- TiHg (space group Pmma), on the lattice of TiAu: r2SCAN lowest ω_opt(Γ) (< 0 if imaginary) 68.73 cm⁻¹
- SrPbTe₂ (space group R3̄m): r2SCAN lowest ω_opt(Γ) (< 0 if imaginary) 46.97 cm⁻¹, Tr(κ_L)/3 at 300 K 1.207 W/mK, lattice thermal conductivity in the c direction at 300 K 1.242 W/mK, orientation-averaged phonon thermal conductivity at 300 K for isotopically pure material 1.211 W/mK
- CuAu-ordered Ga₀.₅Al₀.₅N: PBEsol lowest ω_opt(Γ) (< 0 if imaginary) 251.5 cm⁻¹, lattice thermal conductivity perpendicular to the c axis at 300 K 145.8 W/mK, orientation-averaged phonon thermal conductivity at 300 K for isotopically pure material 141.6 W/mK
- CCl₂F₂ (space group Fdd2), pressure: 6 GPa: LDA (remark: doubtful: it relaxed to a cell whose proportions differ from the given one's by over 8%) lowest ω_opt(Γ) (< 0 if imaginary) -40.27 cm⁻¹
- ordered Mg₀.₂Hg₀.₈Se₀.₈Te₀.₂ (space group I4̄m2), (001) biaxial strain, ε = +2.4%: PBEsol lowest ω_opt(Γ) (< 0 if imaginary) 17.64 cm⁻¹
- BaNi₂P₂ (space group I4/mmm), (001) biaxial strain, ε = +1.2%: HSE06 lowest ω_opt(Γ) (< 0 if imaginary) -80.60 cm⁻¹
- ordered Hf₀.₅Ti₀.₅SiO₄ (space group I4̄m2): r2SCAN lowest ω_opt(Γ) (< 0 if imaginary) 139.7 cm⁻¹, Tr(κ_L)/3 at 300 K 9.889 W/mK, lattice thermal conductivity perpendicular to the c axis at 300 K 10.11 W/mK, lattice thermal conductivity in the c direction at 300 K 9.450 W/mK, orientation-averaged phonon thermal conductivity at 300 K for isotopically pure material 9.940 W/mK
- KAuSe₂ (space group P4/mbm): r2SCAN lowest ω_opt(Γ) (< 0 if imaginary) 20.50 cm⁻¹, Tr(κ_L)/3 at 300 K 2.718 W/mK, lattice thermal conductivity perpendicular to the c axis at 300 K 0.628 W/mK, lattice thermal conductivity in the c direction at 300 K 6.899 W/mK, orientation-averaged phonon thermal conductivity at 300 K for isotopically pure material 2.745 W/mK
- ordered Cd₀.₆Hg₀.₄Se (space group I4̄m2), +2% uniaxial strain parallel to [100]: MACE-MPA-0+D3(BJ) (machine-learned potential) lowest ω_opt(Γ) (< 0 if imaginary) 14.14 cm⁻¹
- RbAgC₂ (space group P4/mmm): MACE-MPA-0 (machine-learned potential) lowest ω_opt(Γ) (< 0 if imaginary) 47.17 cm⁻¹
- NaH₃N₃C₃O₃Cl (space group R3m): r2SCAN lowest ω_opt(Γ) (< 0 if imaginary) 53.38 cm⁻¹, one-third of the trace of the high-frequency dielectric tensor 2.289, zero-frequency electronic refractive index (directional average) 1.513, double refraction (n_e − n_o) -0.229
- Ta₅W (space group P3̄m1), pressure: 8 GPa: EAM (force field) lowest ω_opt(Γ) (< 0 if imaginary) 93.55 cm⁻¹